First-principles data

Crystal, Symmetry, System, Functional, Remark, Result
HgZn4SeTe4, Cm, at 4.5 GPa, DFT (PBEsol), -, theoretical smallest valence-to-conduction band gap at the same k-point 0.686 eV
Ni₂Cu₇Sn₃, Imm2, -, MACE-MPA-0 (machine-learned potential), without LO-TO splitting, highest Γ-point phonon frequency 203 1/cm
C₅FeO₅, C2/c, "biaxial ε_∥ = +1.2%, (100) plane", r2SCAN+D3(BJ), doubtful, directional harmonic mean hole mass ⟨1/m_h*⟩⁻¹ 6.584 m_e
BaAuCu₂, R3̄m, -, v2-sregTM, -, density of states within about 0.2 eV of the Fermi energy 0.525 states/eV per atom; average v_F 4.761 10⁵ m/s
BaMnO₂, P3₁21, -, DFT (r2SCAN), -, mean atomic volume 17.3 Å3/atom
Ti₂FeCoSb₂, R3m, -, SevenNet-0 (machine-learned potential), -, lowest optical phonon frequency at Γ (imaginary shown as negative) 74.74 1/cm
Sc₃Cu₄, I4/mmm, "+1.6% equibiaxial strain in (001), other strain components zero", r2SCAN+rVV10, -, magnetic moment per atom 0.14 Bohr magnetons per atom
VMnCoNi, Pmmm, -, PBEsol+SOC, doubtful, magnetic moment per atom 0.39 Bohr magnetons per atom
SnIBr₂, C2/m, -, HSE06+D3, -, Sn-site bond length averaged over the 4 nearest neighbours 2.606 Å
In₂Al₄As₅P, P3m1, -, SOGGA, -, C13 38.04 GPa; C33 139.8 GPa; C44 26.67 GPa; Poisson's ratio (Hill) 0.295; H_V (empirical estimate) 4.990 GPa; aggregate compressional wave velocity V_P 5.142 km/s
Au₆InSb, Pmm2, -, hybrid DFT (HSE06), doubtful: it includes the strain energy of another functional's geometry, ΔH_f -0.05 eV/atom
ZnN₆, C2, "-3% equibiaxial strain in (001), other strain components zero", optPBE-vdW, -, directional harmonic mean hole mass ⟨1/m_h*⟩⁻¹ 1.727 m_e